First-principles data

Formula	Space group	Case	Theory	Defect formation enthalpy ΔH_f [eV]
SnSi2Ge3	I-4m2, #119	neutral antisite Sn on the Si sublattice (Sn_Si), (001) biaxial strain ε = +1%, 54-atom cell, relative to the pure elements	PET-MAD-S 1.6 (machine-learned potential)	0.05